First-principles data

When the point defect V(Zr) (q = 0) in ZrMg3 [P4/mmm] (supercell size: 48 atoms) is calculated with DFT-HSE06, the N(E) within ~0.4 eV of E_F is 0.529 states/eV per atom.
When an AgNiF2(11-20) slab [R-3m] (slab thickness = 7.3 Å) is calculated with AM05 (remark: doubtful: it includes the strain energy of another functional's geometry), the surface energy is 0.6 J/m2.
We ran DFT-HSE06 on a Zn3CdS3Te(010) slab [Cm] (slab thickness = 4.0 Å) and found that its electron affinity is 2.9 eV.
We ran DFT-HSE06 on Co2LuY3Mg3 [Pm] and found that its calculated electronic band gap is 0.0 eV.
We ran DFT-HSE06 on an In2ZnLa3(11-20) slab [P-3m1] (slab thickness = 8.1 Å) (remark: doubtful: it includes the strain energy of another functional's geometry) and found that its surface energy is 0.9 J/m2.
We ran GAM on an Au2RbAsS4(010) slab [I222] (slab thickness = 11.8 Å) and found that its valence band maximum below the vacuum level is 5.8 eV.
We ran N12 on the point defect As(O) (3-fold site) in Nb3HfO6 [R-3] (on 1 of 24 sublattice sites) and found that its calculated maximum gap around the Fermi energy is 0.746 eV and its calculated energy gap between occupied and unoccupied states is 0.025 eV.
We ran DFT-PBEsol on GaZn3La2Ge4 [C222] and found that its a-axis lattice constant is 6.387 Å, its unit-cell parameter b is 6.445 Å and its c is 9.571 Å.
We ran TM on GaAgAuSc [F-43m] and found that its N(E) within ~0.2 eV of E_F is 0.367 states/eV per atom and its average Fermi velocity is 6.412 10⁵ m/s.
We ran DFT-r2SCAN on ordered Ta0.25Nb0.75Mo [P2/m] and found that its mean Nb–neighbor distance (8 nearest neighbors) is 2.788 Å.
We ran WC on the point defect C(N) (q = 0) (next to 2 Hf and 4 Nb) in Nb3HfC2N2 [Cm] (supercell size: 32 atoms) and found that its N(E) within ~0.4 eV of E_F is 0.367 states/eV per atom.
We ran DFT-r2SCAN on Bi2Sb4O8BrCl [I4/mmm] and found that its a-axis lattice constant is 5.421 Å, its c is 18.17 Å, its density is 7.143 g/cc, its mean nearest-neighbour distance is 2.353 Å and its mean Bi–neighbor distance (8 nearest neighbors) is 2.450 Å.